Crystal, Space group, Functional, Result
triplite-type Co2(PO4)F, -, r2SCAN+U, mean atoms-in-molecules (AIM) charge on Co 1.50 e; mean atoms-in-molecules (AIM) charge on P 3.89 e; mean atoms-in-molecules (AIM) charge on O -1.52 e; mean atoms-in-molecules (AIM) charge on F -0.79 e
SrMgSnCl6, P42nm, r2SCAN+rVV10, mean atoms-in-molecules (AIM) charge on Sr 1.64 e; mean atoms-in-molecules (AIM) charge on Mg 1.75 e; mean atoms-in-molecules (AIM) charge on Sn 1.38 e; mean atoms-in-molecules (AIM) charge on Cl -0.79 e
Ba7EuIr2O12, R32, DFT (r2SCAN), mean atoms-in-molecules (AIM) charge on Ba 1.52 e; mean atoms-in-molecules (AIM) charge on Eu 1.79 e; mean atoms-in-molecules (AIM) charge on Ir 1.46 e; mean atoms-in-molecules (AIM) charge on O -1.28 e
C4H4N4O, P21/c, r2SCAN+rVV10, mean atoms-in-molecules (AIM) charge on C 0.71 e; mean atoms-in-molecules (AIM) charge on H 0.17 e; mean atoms-in-molecules (AIM) charge on O -0.54 e; mean atoms-in-molecules (AIM) charge on N -0.74 e
ordered Zr0.5Ti0.5Ir, Cmcm, DFT (r2SCAN), mean atoms-in-molecules (AIM) charge on Zr 1.73 e; mean atoms-in-molecules (AIM) charge on Ti 1.60 e; mean atoms-in-molecules (AIM) charge on Ir -1.67 e
Mg2Pt4Si3, Cmce, DFT (r2SCAN), mean atoms-in-molecules (AIM) charge on Mg 1.66 e; mean atoms-in-molecules (AIM) charge on Pt -1.69 e; mean atoms-in-molecules (AIM) charge on Si 1.15 e
Na3Fe(BO3)(PO4), P21/m, r2SCAN+U, mean atoms-in-molecules (AIM) charge on Na 0.89 e; mean atoms-in-molecules (AIM) charge on Fe 1.97 e; mean atoms-in-molecules (AIM) charge on B 2.39 e; mean atoms-in-molecules (AIM) charge on P 3.88 e; mean atoms-in-molecules (AIM) charge on O -1.56 e
Ti2TaZn3, P4/mmm, DFT (r2SCAN), mean atoms-in-molecules (AIM) charge on Ti 1.02 e; mean atoms-in-molecules (AIM) charge on Ta 0.53 e; mean atoms-in-molecules (AIM) charge on Zn -0.86 e
La6Ge2BiTe3, C2/m, r2SCAN+rVV10, mean atoms-in-molecules (AIM) charge on La 1.56 e; mean atoms-in-molecules (AIM) charge on Ge -1.91 e; mean atoms-in-molecules (AIM) charge on Bi -1.56 e; mean atoms-in-molecules (AIM) charge on Te -1.34 e
CuIn4, I4/mmm, DFT (r2SCAN), mean atoms-in-molecules (AIM) charge on Cu -0.44 e; mean atoms-in-molecules (AIM) charge on In 0.11 e
C14H10Cl2N2O, P-1, r2SCAN+rVV10, mean atoms-in-molecules (AIM) charge on C 0.19 e; mean atoms-in-molecules (AIM) charge on H 0.16 e; mean atoms-in-molecules (AIM) charge on O -1.24 e; mean atoms-in-molecules (AIM) charge on N -1.30 e; mean atoms-in-molecules (AIM) charge on Cl -0.24 e
TlHgAlCl4, C2/m, r2SCAN+rVV10, mean atoms-in-molecules (AIM) charge on Tl 0.78 e; mean atoms-in-molecules (AIM) charge on Hg 0.06 e; mean atoms-in-molecules (AIM) charge on Al 2.46 e; mean atoms-in-molecules (AIM) charge on Cl -0.82 e
Sr2Rh3, Cmce, DFT (r2SCAN), mean atoms-in-molecules (AIM) charge on Sr 1.30 e; mean atoms-in-molecules (AIM) charge on Rh -0.87 e
Tl(HF)2(AsF6)F2, P21/c, r2SCAN+rVV10, mean atoms-in-molecules (AIM) charge on Tl 2.05 e; mean atoms-in-molecules (AIM) charge on As 3.27 e; mean atoms-in-molecules (AIM) charge on H 0.77 e; mean atoms-in-molecules (AIM) charge on F -0.68 e
LiCdRuF6, P-31c, DFT (r2SCAN), mean atoms-in-molecules (AIM) charge on Li 0.92 e; mean atoms-in-molecules (AIM) charge on Cd 1.55 e; mean atoms-in-molecules (AIM) charge on Ru 1.81 e; mean atoms-in-molecules (AIM) charge on F -0.71 e
SrPd3Si2, P6/mmm, DFT (r2SCAN), mean atoms-in-molecules (AIM) charge on Sr 1.43 e; mean atoms-in-molecules (AIM) charge on Pd -0.71 e; mean atoms-in-molecules (AIM) charge on Si 0.35 e
Pt5AgP2, Immm, DFT (r2SCAN), mean atoms-in-molecules (AIM) charge on Pt -0.21 e; mean atoms-in-molecules (AIM) charge on Ag 0.32 e; mean atoms-in-molecules (AIM) charge on P 0.37 e
ScFe3B2, P6/mmm, DFT (r2SCAN), mean atoms-in-molecules (AIM) charge on Sc 1.60 e; mean atoms-in-molecules (AIM) charge on Fe -0.01 e; mean atoms-in-molecules (AIM) charge on B -0.78 e
AlSnF5, Immm, DFT (r2SCAN), mean atoms-in-molecules (AIM) charge on Al 2.65 e; mean atoms-in-molecules (AIM) charge on Sn 1.72 e; mean atoms-in-molecules (AIM) charge on F -0.87 e
ordered Sr0.0625Ca0.9375, P4/mmm, DFT (r2SCAN), mean atoms-in-molecules (AIM) charge on Sr 0.87 e; mean atoms-in-molecules (AIM) charge on Ca -0.05 e
BaGaSn, P-6m2, DFT (r2SCAN), mean atoms-in-molecules (AIM) charge on Ba 1.22 e; mean atoms-in-molecules (AIM) charge on Ga -0.50 e; mean atoms-in-molecules (AIM) charge on Sn -0.72 e
LiVF3, R3c, r2SCAN+U, mean atoms-in-molecules (AIM) charge on Li 0.92 e; mean atoms-in-molecules (AIM) charge on V 1.62 e; mean atoms-in-molecules (AIM) charge on F -0.84 e
La3BeSbS7, P63, DFT (r2SCAN), mean atoms-in-molecules (AIM) charge on La 1.95 e; mean atoms-in-molecules (AIM) charge on Be 1.68 e; mean atoms-in-molecules (AIM) charge on Sb 1.12 e; mean atoms-in-molecules (AIM) charge on S -1.24 e
Ni4PtCu, Cmmm, DFT (r2SCAN), mean atoms-in-molecules (AIM) charge on Ni 0.11 e; mean atoms-in-molecules (AIM) charge on Pt -0.68 e; mean atoms-in-molecules (AIM) charge on Cu 0.24 e